Formula & Symmetry & Theory & Result \\
\hline
CaZn$_{2}$BiSb (calcium zinc bismuth antimonide) & P3m1 & r²SCAN+rVV10 & Re(ε) at 633 nm 21; imaginary part of the relative permittivity at 633 nm 9.5 \\
Y$_{3}$NiPt$_{2}$ intermetallic & P2$_{1}$/m & r2SCAN & N_4d(E$_{F}$) of Y in states/(eV·Y atom) 0.77; N_3d(E$_{F}$) of Ni in states/(eV·Ni atom) 0.29; N_5d(E$_{F}$) of Pt in states/(eV·Pt atom) 0.13 \\
CdPaPuO6 & P42nm & r²SCAN+U & number of 6d electrons per plutonium atom in filled states 1.5; centroid of the occupied Pu 6d PDOS (E$_{VBM}$ = 0) -3.15 eV; number of 5f electrons per plutonium atom in filled states 4.6; centroid of the occupied Pu 5f PDOS (E$_{VBM}$ = 0) -1.68 eV; number of 2p electrons per oxygen atom in filled states 4.7; centroid of the occupied O 2p PDOS (E$_{VBM}$ = 0) -2.18 eV \\
NiPd$_{2}$Cu$_{2}$ intermetallic & C2/m & r2SCAN & Bader partial charge averaged over Ni sites 0.23 e; Bader partial charge averaged over Pd sites -0.29 e; Bader partial charge averaged over Cu sites 0.18 e \\
ZrV$_{2}$P (zirconium vanadium phosphide) & Cmcm & r2SCAN & Bader volume averaged over Zr sites 15.3 Å^3; Bader volume averaged over V sites 13.5 Å^3; Bader volume averaged over P sites 18.4 Å^3 \\
Ba$_{3}$AgAl$_{4}$ intermetallic & Pmmn & r2SCAN & second-order elastic constant C$_{11}$ 47.3 GPa; second-order elastic constant C$_{12}$ 20.2 GPa; second-order elastic constant C$_{13}$ 22.8 GPa; second-order elastic constant C$_{22}$ 46.3 GPa; second-order elastic constant C$_{23}$ 14.8 GPa; second-order elastic constant C$_{33}$ 69.0 GPa \\
AgAsF$_{7}$ & Imma & r2SCAN & electron effective mass for density of states calculations 7.4 m₀; N$_{c}$ at room temperature 5.1e+20 cm^-3; ΔE to next CB (same spin) 4.08 eV; m$_{h}$ 13 m₀; m*$_{DOS}$,h 21 m₀; effective valence band density of states (300 K) 2.5e+21 cm^-3 \\
RbC10 & Im-3 & r2SCAN & Bader volume averaged over Rb sites 27.8 Å^3; Bader volume averaged over C sites 9.9 Å^3 \\
Na$_{4}$VO$_{5}$H & Pnma & r2SCAN & Bader partial charge averaged over Na sites 0.88 e; Bader partial charge averaged over V sites 2.21 e; Bader partial charge averaged over O sites -1.25 e; Bader partial charge averaged over H sites 0.51 e \\
Ac$_{2}$MgFeO$_{6}$ (actinium magnesium iron oxide) & C2/m & r²SCAN+U shifted to the HSE06 gap & n(0) 2.33; ε$_{inf}$ 5.45; n at 589 nm 2.57; optical birefringence (λ → ∞) 0.197; Δn at 589 nm 1.160; threshold energy for direct absorption of 1 per micrometer 1.76 eV \\
Na$_{2}$YInO$_{4}$ (sodium yttrium indium oxide) & P2/m & r2SCAN & electron effective mass in a direction tilted 3 degrees from the a axis 0.32 m₀; effective mass of electrons along the crystallographic b axis 0.33 m₀; electron mass 3° off the ab-plane normal 0.44 m₀ \\
BiNaTeS & R3m & r²SCAN+rVV10 & m$_{e}$* in the ab plane 0.15 m₀; electron effective mass along c 1.4 m₀ \\